Calculated properties

amorphous Al2O3 with 7.2 OH per nm², tricarbonyl(trimethylenemethane)ruthenium adsorbed, 1.11 nm² cell
functional: r2SCAN+rVV10
remark: one patch of a glass that a learned potential made; the slab has a lower form
dipole moment change per cell upon adsorption (positive end outward = positive): 0.16 e Å
zero-point energy correction to the adsorption energy: 0.03 eV
ΔS_ads (harmonic, 250 °C, 1 bar): -181 J/(mol K)

reaction 1/2 [RhCl(PF3)2]2(g) + 1/2 HCHO(g) → Rh(s) + 2 PF3(g) + 1/2 CO(g) + HCl(g)
functional: rev-vdW-DF2
remark: this method missed its lab check, putting depositions too far uphill
ZPE-uncorrected reaction energy (electronic energies only): 1.26 eV
reaction free energy at 200 °C with each gas at 1 bar: -0.80 eV
reaction free energy at 300 °C with each gas at 1 bar: -1.18 eV
reaction free energy at 400 °C with each gas at 1 bar: -1.56 eV

glassy InGaZnO4, O atom (bonded to 3 In; to 3 In and 1 Ga without the defect; 2.53 Å from the defect) at an O vacancy (charge +2; the missing O was bonded to 2 In and 2 Zn; nearest metals Zn at 2.1 Å, In at 2.3 Å, In at 2.4 Å, Zn at 2.6 Å and Ga at 3.2 Å)
functional: HSE06 on r2SCAN geometries
remark: such values missed their lab check; a learned potential made the glass
C_Q(¹⁷O): 4.39 MHz

gas-phase CBr3 fragmenting into CBr2 and atomic bromine
functional: r2SCAN-D4//ωB97X-D3(BJ)
remark: not checked against measurements
dissociation energy at 0 K: 2.47 eV

silver (Ag) (Fm-3m), freestanding (100) thin film (t = 0.41 nm), 2 monolayers
functional: r²SCAN
remark: this method missed its lab check on elements' work functions
Φ: 4.44 eV

wurtzite AlN with 8.33% Zn and 8.33% Si on the cation sublattice, (0001) film, -2% biaxial strain, one Al40Zn4Si4N48 SQS
functional: GGA-PBEsol
remark: the same calculation in r2SCAN+rVV10 missed its lab check
kt2 (electromechanical coupling): 3.5 %

gaseous tetramethoxotitanium (Ti(OMe)4), O atom (bonded to C and Ti; one of 4 alike), isolated-molecule calculation
functional: RPBE ΔSCF on r2SCAN+rVV10 geometries
O 1s ionization potential (IP, relative to vacuum, aligned to one experimental line): 536.77 eV
ΔEB(O 1s) relative to O bound to 2 H in H2O(g): -3.13 eV

aqueous oxidation of the Si-B bond of SiH2(OH)-BH3⁻ (a cluster model of boron-doped silicon) by HO2⁻, +3 explicit H2O, 1 M etchant, 1-step oxidation
functional: r2SCAN-D4/SMD//B3LYP-D4
remark: this method missed its lab check; the change with temperature is unreliable; continuum solvation is poor at so high a charge
log10(k_Eyring/s⁻¹) per bond at 80 °C with 1 mol/L etchant: 4.7

reaction Ni(iPr-amd)2* → Ni(CH3CH(CH3)NC(CH3)NC(CH3)CH3)(iPr-amd)* + H* on Al/Ni-terminated NiAl(110) precovered with 2.4 CH3 per nm², 1.64 nm² cell, iPr-amd: N,N'-diisopropylacetamidinate
functional: RPBE//rev-vdW-DF2
remark: the surface itself rearranges; the clean surface was searched harder than the layer
TS energy shift, covered minus clean surface, gas-referenced: -0.23 eV

NiSi film grown by thermal ALD from sequential Ni(PF3)4 and SiH2Cl2 exposures, in that order, on Ni/Si-terminated NiSi(111), doses: 10 Pa for 2 s then 100 Pa for 10 s, with 5 s purges
functional: a mean-field microkinetic model on rev-vdW-DF2 (worse than guessing on published processes)
remark: this model missed its lab check; no growth of NiSi; that may be false, as this functional puts deposition too far uphill; not yet steady
net Ni deposition per ALD cycle at 400 °C: 0.00 atoms/nm²
net Si deposition per ALD cycle at 400 °C: 0.032 atoms/nm²

monoclinic hafnium oxide, N_O-H_i, q = +2, 3-fold coordinated O site, host O–Hf bond lengths 2.04–2.14 Å
functional: r²SCAN
remark: such values missed their lab check
oxygen 1s initial-state chemical shift in binding energy, referenced to the perfect lattice, for the atom with the 2nd highest value among 3 distinct kinds lying 3.0 Å from the centre of the defect: 0.41 eV
initial-state O 1s BE shift vs. pristine bulk (one atom at 3.0 Å from the defect center, highest-valued of 3 distinct environments there): 0.55 eV
initial-state ΔBE(O 1s) vs. defect-free crystal (single atom at r = 3.2 Å from defect center): 0.50 eV
initial-state ΔBE(O 1s) vs. defect-free crystal (single atom at r = 4.2 Å from defect center): 0.61 eV
initial-state ΔBE(O 1s) vs. defect-free crystal (single atom at r = 4.7 Å from defect center): 0.60 eV
initial-state ΔBE(O 1s) vs. defect-free crystal (single atom at r = 4.9 Å from defect center): 0.53 eV

native oxide of Co metal (wurtzite CoO(0001) model, 5.7 bridging OH groups per nm²), reaction C6H6N* + H2 → aniline + H* at a full inhibitor layer of aniline (bound by aniline + OH* → C6H6N* + H2O; 3.6 per nm²), simulation cell cross-section 1.40 nm²
functional: r2SCAN+rVV10
remark: the reference surface relaxed to a lower form; the surface rearranged as it relaxed
dTS(H–N) of the bond formed in the reaction: 1.42 angstrom
dTS(H–Co) of the bond formed in the reaction: 1.68 angstrom
H-H separation in the transition state, bond broken in the reaction: 0.96 angstrom
shorter of the two scissile nitrogen–cobalt bond distances at the transition state: 1.99 angstrom
nitrogen–cobalt distance in the transition state for the longer of the two such bonds broken in the reaction: 3.19 angstrom
minimum possible magnitude of the transition state's imaginary frequency: 762 cm⁻¹

As dangling bond (back-bonded to two Ga) near the Al2O3/As-terminated GaAs(001) interface, 0.7 Å into the GaAs from interface 1, the upper As-terminated (001) face of GaAs against Al2O3, total charge +1, reaction: As-H + H on an anion → bare As + H2
functional: r2SCAN + harmonic transition-state theory
remark: one path at one site in one model; the bonds that change differ from those named; only H's modes are counted; no tunnelling; not checked against measurements
H/D KIE for the forward step at 125 °C: 3.4
H/D KIE for the forward step at 400 °C: 2.3
hydrogen-to-deuterium isotope effect on the backward reaction rate at 125 °C: 2.4
hydrogen-to-deuterium isotope effect on the backward reaction rate at 400 °C: 2.2

dangling bond on a Ge atom back-bonded to two Ge and one Si, near the interface between SiO2 and unstrained Si0.25Ge0.75(001), 0.5 Å into the Si0.25Ge0.75 from interface 2, total charge 0, reaction: Ge• + H2 → Ge-H + H
functional: r2SCAN + harmonic transition-state theory
remark: one path at one site in one model; the released atom ends up bonded, not free; the reactants have a lower arrangement; only H's modes are counted, with one too many at the saddle; no tunnelling; the same calculation in HSE06 missed its lab check
H/D KIE for the forward step at 125 °C: 2.3
H/D KIE for the forward step at 400 °C: 1.7

reaction in water in which H2O2, acting with the H3O⁺ cation, oxidizes the In–As bond of In(OH)2(H2O)-AsH2 (a molecular model of InAs), +3 explicit H2O, [preassociated etchant] = 1 M, stepwise oxidation
functional: LC-ωPBE-D3(BJ)/SMD//B3LYP-D4
remark: this method missed its lab check; includes the metal's uptake of water; the metal may hold too few waters
Gibbs energy of the third intermediate relative to the separated reactants (with the bond whole and a new group other than water on the metal after the oxidant has split, 25 °C): -340.4 kJ/mol
Gibbs free energy of the product complex relative to the separated reactants at 25 °C: -345.9 kJ/mol

amorphous Ta2O5 with 4.7 OH per nm², reaction [C2H5O]* + Ru(EtCp)2 → EtCp* + [C2H5O]Ru(EtCp) (Ru(EtCp)2 = bis(ethylcyclopentadienyl)ruthenium) at a full inhibitor layer of ethanol (bound by EtOH + OH* → C2H5O* + H2O; 4.7 per nm²), less one molecule per cell,, 1.27 nm² cell
functional: r2SCAN+rVV10
remark: not checked against measurements; one patch of a glass that a learned potential made; the slab has a lower form
reaction energy between isolated reactants and isolated products: 2.55 eV

amorphous InZnO_x (In/Zn = 1/3), O atom (bonded to 1 In and 3 Zn; 2.86 Å from the defect) at an O vacancy holding one H (charge +1; as H on metal; the missing O was bonded to 2 In and 1 Zn; nearest metals Zn at 1.8 Å, In at 2.1 Å, Zn at 2.7 Å, In at 2.7 Å and Zn at 2.9 Å)
functional: LAK on r2SCAN geometries
remark: such values missed their lab check; a learned potential made the glass; includes a lasting rearrangement of the glass
C_Q(¹⁷O): 2.57 MHz

bare monoclinic ZrO2(-111), Mo atom (bonded to 6 C) of intact adsorbed Mo(CO)6, coverage 0.75 per nm²
functional: PBEsol ΔSCF on r2SCAN+rVV10 geometries
remark: not checked against measurements; less sure for a transition metal in a compound
core-level Mo 3d5/2 binding-energy shift (relative to Mo bonded to 6 C in gaseous hexacarbonylmolybdenum): -1.78 eV

H2O2 adsorbed on hydroxylated hexagonal La2O3(0001), with 10.0 OH per nm², coverage 0.83 per nm², intact
functional: r2SCAN+rVV10
remark: one of several forms of this termination; the surface is metastable, as it has a lower form
energy cost of deforming the surface to its adsorbed geometry: 0.29 eV
molecular deformation energy on adsorption: 0.20 eV
interaction energy of the strained adsorbate and surface in the distortion/interaction analysis: -1.78 eV
nonlocal dispersion contribution to the adsorption energy: -0.21 eV
change in zero-point vibrational energy on adsorption: 0.05 eV
highest normal-mode wavenumber of the adsorbate in the harmonic approximation: 3217 cm⁻¹

oxygen vacancy near the a-SiO2/a-InGaZnO4 interface (model 2), 1.2 Å into the amorphous InGaZnO4 from interface 1, total charge 0, reaction: the O vacancy + H2 → 2 H on its cations
functional: r2SCAN+rVV10
remark: one path at one site in one model; the products have a lower arrangement; not checked against measurements
FS energy referenced to the separated reactants, neutral site and gas-phase H2: 0.39 eV

aqueous cleavage of the Sn-O bond of Sn(OH)3-OSi(OH)3 (a cluster model of a silicate of Sn) by acid hydrolysis with H3O⁺, hydrolytic pathway, 1 M etchant, 3 added explicit waters
functional: ωB97M-V/SMD//B3LYP-D4
remark: this method missed its lab check; the metal has fewer neighbors than in many solids, so may react far more easily than its film; the metal may hold too few waters; ωB97M-V's barriers on metals are below measured ones; forms with a further bridge, which can be much lower, were left out
electronic part (gas phase) of the Gibbs activation barrier at 25 °C: 83.3 kJ/mol
implicit solvation contribution to the free energy barrier at 25 °C: -37.4 kJ/mol
ZPE contribution to ΔG‡ at 25 °C: -1.4 kJ/mol
ΔH_therm contribution to ΔG‡(25 °C): -1.7 kJ/mol
−TΔS contribution to ΔG‡ at 25 °C: 2.4 kJ/mol

gas-phase dissociative ionization e⁻ + Cu(OH)(dmap) → Cu(OH) + dmap⁺ (rearranged) + 2 e⁻, dmap: 1-dimethylamino-2-propoxo
functional: B2GP-PLYP-D3(BJ)//ωB97X-D3(BJ)
remark: not checked against measurements
thermodynamic threshold (T = 0 K): 7.53 eV

interstitial O in an amorphous SiO2 stack with Ru(0001) electrodes on both sides and 1.1 extra O per nm², embedded 3.5 Å in the electrode at interface 1, 10.5×10¹³ cm⁻²
functional: r²SCAN
remark: one site in one model
O–Ru bond length, the shortest bond of the O atom: 1.91 angstrom
Bader charge of the O atom: -0.98 e

a-SiO2 slab with 4.1 surface OH per nm², reaction O-H* + Ta(NMe2)5 → O-Ta(NMe2)4* + HNMe2 (Ta(NMe2)5 = pentakis(dimethylamido)tantalum) at a full inhibitor layer of acetic acid (bound by AcOH + OH* → C2H3O2* + H2O; 3.4 per nm²), simulation cell cross-section 1.45 nm²
functional: ωB97M-V//r2SCAN+rVV10
remark: not checked against measurements; one patch of a glass that a learned potential made; the slab has a lower form
ΔETS (vs. separated reactants): 0.43 eV
activation barrier from the adsorbed state: 1.33 eV
shift of the transition-state energy by the inhibitor, inhibited less uninhibited surface, each at its best site: 1.58 eV
reaction energy between isolated reactants and isolated products: -0.35 eV

the reaction AlCl4* → AlCl3* + Cl* on Al-terminated θ-CuAl2(001)
functional: harmonic transition-state theory on rev-vdW-DF2
remark: this method missed its lab check on barriers
log10 k_fwd (s⁻¹) at 200 °C: 10.7
log10 k_fwd (s⁻¹) at 300 °C: 11.1
log10 k_fwd (s⁻¹) at 400 °C: 11.3
log₁₀(k_−1/s⁻¹), reverse step, per site with θ = 1 for each reacting adsorbate, T = 300 °C: 10.0

pre-reaction complex for the gas-phase abstraction reaction WOF4 + CH3 → WOF3 + CH3F, doublet spin state
functional: ωB97X-D3(BJ)
length of the W–F bond that is cleaved in the reaction: 1.86 angstrom
Mayer bond order of the W–F bond broken in the reaction: 1.01
C–F separation for the bond created by the reaction: 2.99 angstrom
Mayer bond index of the C-F bond that the reaction creates: 0.00

gas-phase reaction TiCl4 + Si(CH3)(OSiH3)3 → Ti(CH3)Cl3 + SiCl(OSiH3)3, second reactant: a molecular model of a methyl; surface modeled: a low-k organosilicate
functional: transition-state theory with Eckart tunneling on ωB97M-V//ωB97X-D3(BJ)
remark: not checked against measurements; another of the model's groups binds in the highest saddle, which may lie too low
log10 of the fraction of collisions leading to reaction at 100 °C (high-pressure limit): -30.1
log10 of the fraction of collisions leading to reaction at 200 °C (high-pressure limit): -25.2
log10 of the fraction of collisions leading to reaction at 300 °C (high-pressure limit): -22.0
log10 of the fraction of collisions leading to reaction at 400 °C (high-pressure limit): -19.7

Mg/Nb co-substituted Pca2₁ ZrO2 (Mg on 3.12% of cation sites, Nb on 6.25% of cation sites), cell and ions relaxed to zero stress, single Zr29Nb2MgO64 SQS cell
functional: GGA-PBEsol
remark: not checked against measurements
lattice constant a: 5.248 angstrom
lattice constant b: 5.035 angstrom
c lattice parameter: 5.060 angstrom

clean tungsten (110) surface, reaction Ru(EtCp)2 → C14H17Ru* + H* (by C-H scission; Ru(EtCp)2 = bis(ethylcyclopentadienyl)ruthenium) at a full inhibitor layer of butanethiol (bound by BuSH → C4H9* + S* + ½ H2; 2.7 per nm²), less one molecule per cell,, 1.48 nm² surface unit cell, gas-phase pressure of 10 Pa
functional: transition-state theory on r2SCAN+rVV10
remark: not checked against measurements; with estimated vibrations
Arrhenius activation energy for reaction from the adsorbed state (250 °C): 1.01 eV
log10 of the prefactor of the reaction from the adsorbed state in s⁻¹ at 250 °C: 13.1
log10 k_fwd (k_fwd in s⁻¹, adsorbed reactant) at 250 °C: 3.3
log10 of the reactive sticking coefficient at 250 °C: 0.0

dissociation of adsorbed RuCl2(CO) into RuCl(CO)* and Cl* on Al-terminated RuAl(100)
functional: RPBE//rev-vdW-DF2
transition-state energy relative to the adsorbed reactant: 0.08 eV

gas-phase dissociative ionization e⁻ + Sr(C5Me5)2 → Sr(C5Me5)⁺ + C5Me5 + 2 e⁻
functional: r2SCAN-D4//ωB97X-D3(BJ)
remark: not checked against measurements
thermodynamic threshold (T = 0 K): 7.74 eV

the gas-phase dissociative electron attachment e⁻ + GaMe2(NMe2) → GaMe2 + NMe2⁻
functional: CCSD(T)//ωB97X-D3(BJ)
remark: not checked against measurements
thermodynamic threshold (T = 0 K): 3.06 eV